DFT results

CuInSiTe4 (space group I-4, No. 82), Zn replacing In (Zn_In), sublattice concentration 1/5 by DFT-r2SCAN → ΔE_sub 0.4 eV
Mo3S2Te6W (space group Pm, No. 6), Bi replacing Mo (Bi_Mo) (site 3 of 3), sublattice concentration 1/6 by rVV10 → ΔE_sub 2.1 eV
GeSnTe2, Sb replacing Te (Sb_Te) (5-fold site) in a sheet, sublattice concentration 1/18 by DFT-r2SCAN → ΔE_sub 1.0 eV
BaS2Tl2 (space group R-3m, No. 166), In replacing Tl (In_Tl), sublattice concentration 1/14 by DFT (LDA) (remark: doubtful: it includes the strain energy of another functional's geometry) → ΔE_sub 0.0 eV
L10 FeNi (space group P4/mmm, No. 123), As replacing Fe (As_Fe), sublattice concentration 1/16 by DFT-PBEsol → ΔE_sub -0.3 eV
Ag3InAl2Se6 (space group I-4), Cd substituting for Al (site 3 of 3), 1 in 4 by DFT (LDA) (remark: doubtful: it includes the strain energy of another functional's geometry) → ΔE_sub 1.7 eV
AlBaPdSr (space group R3m, No. 160), Zn replacing Al (Zn_Al), sublattice concentration 1/7 by r2SCAN+rVV10 → ΔE_sub 0.1 eV
MgAl2O4 spinel (space group Fd-3m), Pt substituting for Mg, 1 in 8 by DFT-PBEsol → ΔE_sub 8.9 eV
Ag2SiTe4Zn (space group I-42m, No. 121), B replacing Si (B_Si), sublattice concentration 1/5 by PET-OMAD-S (machine-learned potential) → ΔE_sub 1.0 eV
In2N3Sc (space group P-3m1, No. 164), Hf replacing Sc (Hf_Sc), sublattice concentration 1/4 by AM05 (remark: doubtful: it includes the strain energy of another functional's geometry) → ΔE_sub 0.8 eV
WMo3Se6Te2 (space group Cm), Br substituting for Se (site 6 of 6), 1 in 12 by r2SCAN+D3(BJ) → ΔE_sub 1.1 eV
AgAl7 (space group Fm-3m), Sn substituting for Al (next to 2 Ag and 10 Al), 1 in 28 by PET-MAD-S 1.6 (machine-learned potential) → ΔE_sub 0.8 eV
NbO (space group Pm-3m, No. 221), S replacing O (S_O), sublattice concentration 1/12 by DFT (LDA) (remark: doubtful: it includes the strain energy of another functional's geometry) → ΔE_sub 4.6 eV
Pd12Au3Sb (space group P4/mmm), Pt substituting for Au (site 1 of 2), 1 in 6 by MACE-MPA-0 (machine-learned potential) → ΔE_sub 0.1 eV
rutile GeO2 (space group P4_2/mnm, No. 136), Be replacing Ge (Be_Ge), sublattice concentration 1/16 by SCAN+rVV10 (remark: doubtful: it includes the strain energy of another functional's geometry) → ΔE_sub 3.1 eV
In8SSe4Te3 (space group P3m1, No. 156), Br replacing Se (Br_Se) (site 3 of 4), sublattice concentration 1/12 by HSE06+D3(BJ) (remark: doubtful: it includes the strain energy of another functional's geometry) → ΔE_sub 0.9 eV
NbRh5Zr6 (space group C2/m, No. 12), Ti replacing Zr (Ti_Zr) (next to 2 Nb and 6 Rh), sublattice concentration 1/12 by DFT-r2SCAN → ΔE_sub 0.1 eV
Ga3InP2Sb2 (space group P-4m2, No. 115), Ge replacing Ga (Ge_Ga) (next to 4 Sb), sublattice concentration 1/12 by optB88-vdW → ΔE_sub 0.8 eV
Br4Li2Mn (space group Cmmm, No. 65), Zn replacing Li (Zn_Li), sublattice concentration 1/8 by DFT (LDA) (remark: doubtful: it includes the strain energy of another functional's geometry) → ΔE_sub 3.7 eV
SiTa3 (space group P1, No. 1), Nb replacing Ta (Nb_Ta) (4-fold site), sublattice concentration 1/24 by r2SCAN+D3(BJ)-ATM (remark: doubtful: it includes the strain energy of another functional's geometry) → ΔE_sub 0.0 eV
Co2Pt5Ni5 (space group C2/m), Ag substituting for Pt (next to 8 Ni and 4 Pt), 1 in 15 by DFT-r2SCAN → ΔE_sub 0.9 eV
WC-type CMo, Co replacing Mo (Co_Mo), sublattice concentration 1/18 by DFT-r2SCAN → ΔE_sub 2.8 eV
F2OSb2Sr2Ti2 (space group I4/mmm, No. 139), S replacing Sb (S_Sb), sublattice concentration 1/8 by DFT-r2SCAN → ΔE_sub -1.6 eV
AgAuIn4 (space group P4/mmm, No. 123), Pt replacing Ag (Pt_Ag), sublattice concentration 1/4 by DFT-r2SCAN → ΔE_sub -1.6 eV
Ga3InSeTe3 (space group P3m1, No. 156), As replacing Se (As_Se), sublattice concentration 1/4 by r2SCAN+D3(BJ) (remark: doubtful) → ΔE_sub 1.4 eV
Se3Zr (space group P2_1/m, No. 11), Zn replacing Se (Zn_Se) (site 2 of 3), sublattice concentration 1/24 by r2SCAN+rVV10 (remark: doubtful: a label or description may not fit the structure that was computed) → ΔE_sub 0.4 eV
NiPt2Y3 (space group P2_1/m, No. 11), Sr replacing Y (Sr_Y) (next to 1 Ni and 6 Pt), sublattice concentration 1/12 by DFT-HSE06 → ΔE_sub 1.5 eV
Ga3In4N8Sc (space group Cm, No. 8), Zn replacing In (Zn_In) (site 2 of 4), sublattice concentration 1/8 by DFT-HSE06 (remark: doubtful: it includes the strain energy of another functional's geometry) → ΔE_sub 1.7 eV
Ta3Nb4 (space group I4/mmm), W substituting for Ta (site 1 of 2), 1 in 15 by DFT-r2SCAN → ΔE_sub -0.1 eV
CuOSSc (space group R-3m, No. 166), Cl replacing O (Cl_O), sublattice concentration 1/8 by SevenNet-0 (machine-learned potential) → ΔE_sub 3.6 eV
Fe3Si (space group Fm-3m), Pb substituting for Fe (next to 4 Fe and 4 Si), 1 in 24 by DFT-r2SCAN → ΔE_sub 3.7 eV
PtSe2Te2Zr (space group P3m1, No. 156), As replacing Se (As_Se) (next to 3 Zr), sublattice concentration 1/8 by TM (remark: doubtful: it includes the strain energy of another functional's geometry) → ΔE_sub 1.3 eV